Simulation summary

With HSE06 + Boltzmann transport with a constant mean free path, we obtain for LaPdGa6 (P4/mmm) (r2SCAN structure) (remark: the same calculation in r2SCAN missed its lab check; so anisotropic that a polycrystal's value can lie far from the mean) an apparent carrier concentration from the magnitude of the mean Hall coefficient at 295 K of 0.892 ×10²² cm⁻³ and a 295 K Hall mobility per nm of MFP of 3.85 cm2/V·s. With LAK + Boltzmann transport with a constant mean free path, we obtain for Sn₇Cu₂Ca₆ (C2/m) (crystal structure from r²SCAN, cell edges b, c, a in order of increasing length) (remark: the same calculation in r2SCAN missed its lab check; so anisotropic that a polycrystal's value can lie far from the mean) an apparent carrier concentration from the magnitude of the mean Hall coefficient at 295 K of 0.573 ×10²² cm⁻³ and a 295 K Hall mobility per nm of MFP of 3.66 cm2/V·s. Calculations on Au₃Rb₂ (Immm) (r²SCAN geometry, a < b < c setting) with r²SCAN + Boltzmann transport with a constant mean free path (remark: this method missed its lab check; so anisotropic that a polycrystal's value can lie far from the mean) yield an apparent carrier concentration from the magnitude of the mean Hall coefficient at 295 K of 1.49 ×10²² cm⁻³ and a 295 K Hall mobility per nm of MFP of 1.37 cm2/V·s. Calculations on Ta2Be (I4/mcm) (r2SCAN structure) with r²SCAN + Boltzmann transport with a constant mean free path (remark: this method missed its lab check) yield an apparent carrier concentration from the magnitude of the mean Hall coefficient at 295 K of 2.19 ×10²² cm⁻³ and a 295 K Hall mobility per nm of MFP of 2.41 cm2/V·s. Calculations on Cu₄KAs₂ (R-3m) (relaxed using the r2SCAN functional) with LAK + Boltzmann transport with a constant mean free path (remark: the same calculation in r2SCAN missed its lab check; the mean Hall coefficient's sign depends on the scattering that is assumed; so anisotropic that a polycrystal's value can lie far from the mean; numerically unsure, as it hardly conducts in one direction) yield an apparent carrier concentration from the magnitude of the mean Hall coefficient at 295 K of 0.460 ×10²² cm⁻³. Calculations on CuHf₅Sb₃ (P6₃/mcm) (relaxed using the r2SCAN functional) with r²SCAN + Boltzmann transport with a constant mean free path (remark: this method missed its lab check; so anisotropic that a polycrystal's value can lie far from the mean) yield an apparent carrier concentration from the magnitude of the mean Hall coefficient at 295 K of 1.31 ×10²² cm⁻³ and a 295 K Hall mobility per nm of MFP of 2.14 cm2/V·s. Calculations on Chevrel phase Mo₆InS₈ (relaxed using the r2SCAN functional) with LAK + Boltzmann transport with a constant mean free path (remark: the same calculation in r2SCAN missed its lab check; the mean Hall coefficient's sign depends on the scattering that is assumed) yield an apparent carrier concentration from the magnitude of the mean Hall coefficient at 295 K of 0.805 ×10²² cm⁻³ and a 295 K Hall mobility per nm of MFP of 1.82 cm2/V·s. With r²SCAN with spin–orbit coupling + Boltzmann transport with a constant mean free path, we obtain for La₅B₂N₆ (C2/m) (crystal structure from r²SCAN, cell edges b, c, a in order of increasing length) (remark: the same calculation in r2SCAN missed its lab check; so anisotropic that a polycrystal's value can lie far from the mean) an apparent carrier concentration from the magnitude of the mean Hall coefficient at 295 K of 0.272 ×10²² cm⁻³ and a 295 K Hall mobility per nm of MFP of 3.48 cm2/V·s. With LAK + Boltzmann transport with a constant mean free path, we obtain for Ni₂CaSi₂ (I4/mmm) (relaxed using the r2SCAN functional) (remark: the same calculation in r2SCAN missed its lab check) an apparent carrier concentration from the magnitude of the mean Hall coefficient at 295 K of 13.4 ×10²² cm⁻³ and a 295 K Hall mobility per nm of MFP of 0.489 cm2/V·s. Calculations on Lu₅Ge₃C (P6₃/mcm) (relaxed using the r2SCAN functional) with r²SCAN + Boltzmann transport with a constant mean free path (remark: this method missed its lab check; the bands' parts of the mean Hall coefficient nearly cancel, so unequal scattering could change even its sign; so anisotropic that a polycrystal's value can lie far from the mean) yield an apparent carrier concentration from the magnitude of the mean Hall coefficient at 295 K of 2.58 ×10²² cm⁻³ and a 295 K Hall mobility per nm of MFP of 0.888 cm2/V·s. Calculations on Co₆ZrGe₆ (P6/mmm) (relaxed using the r2SCAN functional) with r²SCAN with spin–orbit coupling + Boltzmann transport with a constant mean free path (remark: the same calculation in r2SCAN missed its lab check; so anisotropic that a polycrystal's value can lie far from the mean) yield an apparent carrier concentration from the magnitude of the mean Hall coefficient at 295 K of 2.81 ×10²² cm⁻³ and a 295 K Hall mobility per nm of MFP of 1.44 cm2/V·s. With HSE06 + Boltzmann transport with a constant mean free path, we obtain for NiLuP (P6₃/mmc) (relaxed using the r2SCAN functional) (remark: the same calculation in r2SCAN missed its lab check) an apparent carrier concentration from the magnitude of the mean Hall coefficient at 295 K of 5.30 ×10²² cm⁻³ and a 295 K Hall mobility per nm of MFP of 0.637 cm2/V·s. With LAK + Boltzmann transport with a constant mean free path, we obtain for AlTa₄C₃ (P6₃/mmc) (relaxed using the r2SCAN functional) (remark: the same calculation in r2SCAN missed its lab check) an apparent carrier concentration from the magnitude of the mean Hall coefficient at 295 K of 1.18 ×10²² cm⁻³ and a 295 K Hall mobility per nm of MFP of 3.25 cm2/V·s. Calculations on orthorhombic Sn₂Ni₃ (geometry optimized at the r²SCAN level, axis convention b < a < c) with HSE06 + Boltzmann transport with a constant mean free path (remark: the same calculation in r2SCAN missed its lab check) yield an apparent carrier concentration from the magnitude of the mean Hall coefficient at 295 K of 3.62 ×10²² cm⁻³ and a 295 K Hall mobility per nm of MFP of 1.23 cm2/V·s. Calculations on CsCl-type CaTl (Pm-3m) (r2SCAN structure) with r²SCAN + Boltzmann transport with a constant mean free path (remark: this method missed its lab check) yield an apparent carrier concentration from the magnitude of the mean Hall coefficient at 295 K of 13.1 ×10²² cm⁻³ and a 295 K Hall mobility per nm of MFP of 0.407 cm2/V·s. With LAK + Boltzmann transport with a constant mean free path, we obtain for HfRuSb (F-43m) (r2SCAN structure) (remark: the same calculation in r2SCAN missed its lab check) an apparent carrier concentration from the magnitude of the mean Hall coefficient at 295 K of 2.88 ×10²² cm⁻³ and a 295 K Hall mobility per nm of MFP of 2.04 cm2/V·s. Calculations on In₂PtSr (Cmcm) (DFT-r2SCAN optimised structure, a_0 < c_0 < b_0) with HSE06 + Boltzmann transport with a constant mean free path (remark: the same calculation in r2SCAN missed its lab check) yield an apparent carrier concentration from the magnitude of the mean Hall coefficient at 295 K of 5.41 ×10²² cm⁻³ and a 295 K Hall mobility per nm of MFP of 0.620 cm2/V·s. Calculations on ZrSi₂ (Cmcm) (r²SCAN geometry, c < a < b setting) with r²SCAN + Boltzmann transport with a constant mean free path (remark: this method missed its lab check; so anisotropic that a polycrystal's value can lie far from the mean) yield an apparent carrier concentration from the magnitude of the mean Hall coefficient at 295 K of 0.428 ×10²² cm⁻³ and a 295 K Hall mobility per nm of MFP of 6.03 cm2/V·s. Calculations on CdPt₅P (P4/mmm) (relaxed using the r2SCAN functional) with HSE06 + Boltzmann transport with a constant mean free path (remark: the same calculation in r2SCAN missed its lab check) yield an apparent carrier concentration from the magnitude of the mean Hall coefficient at 295 K of 1.64 ×10²² cm⁻³ and a 295 K Hall mobility per nm of MFP of 2.30 cm2/V·s. Calculations on BaSb2 (P21/m) (r2SCAN structure, axes b < a < c) with r²SCAN with spin–orbit coupling + Boltzmann transport with a constant mean free path (remark: the same calculation in r2SCAN missed its lab check; without dispersion, so weakly bound layers or chains may lie too far apart; its Fermi surface is small, so slight doping could change this greatly) yield an apparent carrier concentration from the magnitude of the mean Hall coefficient at 295 K of 0.0298 ×10²² cm⁻³ and a 295 K Hall mobility per nm of MFP of 7.00 cm2/V·s. Calculations on OsLu₃ (Pnma) (r²SCAN geometry, c < a < b setting) with r²SCAN + Boltzmann transport with a constant mean free path (remark: this method missed its lab check) yield an apparent carrier concentration from the magnitude of the mean Hall coefficient at 295 K of 0.849 ×10²² cm⁻³ and a 295 K Hall mobility per nm of MFP of 2.19 cm2/V·s. With PBEsol + Boltzmann transport with a constant mean free path, we obtain for TiRe (Pm-3m) (r2SCAN structure) (remark: the same calculation in r2SCAN missed its lab check) an apparent carrier concentration from the magnitude of the mean Hall coefficient at 295 K of 4.01 ×10²² cm⁻³ and a 295 K Hall mobility per nm of MFP of 2.48 cm2/V·s. With LAK + Boltzmann transport with a constant mean free path, we obtain for Ti2TlC (P63/mmc) (r2SCAN structure) (remark: the same calculation in r2SCAN missed its lab check; so anisotropic that a polycrystal's value can lie far from the mean) an apparent carrier concentration from the magnitude of the mean Hall coefficient at 295 K of 1.91 ×10²² cm⁻³ and a 295 K Hall mobility per nm of MFP of 1.59 cm2/V·s. With PBEsol + Boltzmann transport with a constant mean free path, we obtain for rock-salt HfN (Fm-3m) (relaxed using the r2SCAN functional) (remark: the same calculation in r2SCAN missed its lab check) an apparent carrier concentration from the magnitude of the mean Hall coefficient at 295 K of 5.25 ×10²² cm⁻³ and a 295 K Hall mobility per nm of MFP of 1.81 cm2/V·s. Calculations on Ru₂Lu₃Ge₃ (Cmcm) (r²SCAN geometry, a < b < c setting) with LAK + Boltzmann transport with a constant mean free path (remark: the same calculation in r2SCAN missed its lab check; so anisotropic that a polycrystal's value can lie far from the mean) yield an apparent carrier concentration from the magnitude of the mean Hall coefficient at 295 K of 0.983 ×10²² cm⁻³ and a 295 K Hall mobility per nm of MFP of 1.91 cm2/V·s. Calculations on Nb₇As₄ (C2/m) (crystal structure from r²SCAN, cell edges b, c, a in order of increasing length) with r²SCAN + Boltzmann transport with a constant mean free path (remark: this method missed its lab check; the bands' parts of the mean Hall coefficient nearly cancel, so unequal scattering could change even its sign) yield an apparent carrier concentration from the magnitude of the mean Hall coefficient at 295 K of 9.13 ×10²² cm⁻³ and a 295 K Hall mobility per nm of MFP of 0.307 cm2/V·s. Calculations on Sc₅Ge₃ (P6₃/mcm) (relaxed using the r2SCAN functional) with r²SCAN + Boltzmann transport with a constant mean free path (remark: this method missed its lab check) yield an apparent carrier concentration from the magnitude of the mean Hall coefficient at 295 K of 0.994 ×10²² cm⁻³ and a 295 K Hall mobility per nm of MFP of 1.78 cm2/V·s. With PBEsol + Boltzmann transport with a constant mean free path, we obtain for AuMg₂ (Pnma) (geometry optimized at the r²SCAN level, axis convention b < a < c) (remark: the same calculation in r2SCAN missed its lab check) an apparent carrier concentration from the magnitude of the mean Hall coefficient at 295 K of 14.6 ×10²² cm⁻³ and a 295 K Hall mobility per nm of MFP of 0.400 cm2/V·s. With r²SCAN + Boltzmann transport with a constant mean free path, we obtain for BaPdAs (P-6m2) (r2SCAN structure) (remark: this method missed its lab check; without dispersion, so weakly bound layers or chains may lie too far apart; so anisotropic that a polycrystal's value can lie far from the mean) an apparent carrier concentration from the magnitude of the mean Hall coefficient at 295 K of 0.853 ×10²² cm⁻³ and a 295 K Hall mobility per nm of MFP of 4.00 cm2/V·s. With r²SCAN + Boltzmann transport with a constant mean free path, we obtain for NiAs-type NbS (P63/mmc) (r2SCAN structure) (remark: this method missed its lab check; the lattice has imaginary phonons at 295 K in one or more functionals) an apparent carrier concentration from the magnitude of the mean Hall coefficient at 295 K of 4.53 ×10²² cm⁻³ and a 295 K Hall mobility per nm of MFP of 1.74 cm2/V·s. With LAK + Boltzmann transport with a constant mean free path, we obtain for L12 MgAg3 (Pm-3m) (r2SCAN structure) (remark: the same calculation in r2SCAN missed its lab check) an apparent carrier concentration from the magnitude of the mean Hall coefficient at 295 K of 19.4 ×10²² cm⁻³ and a 295 K Hall mobility per nm of MFP of 0.373 cm2/V·s. Calculations on Al₆Ru (Cmcm) (geometry optimized at the r²SCAN level, axis convention b < a < c) with PBEsol + Boltzmann transport with a constant mean free path (remark: the same calculation in r2SCAN missed its lab check; so anisotropic that a polycrystal's value can lie far from the mean) yield an apparent carrier concentration from the magnitude of the mean Hall coefficient at 295 K of 2.37 ×10²² cm⁻³ and a 295 K Hall mobility per nm of MFP of 1.09 cm2/V·s.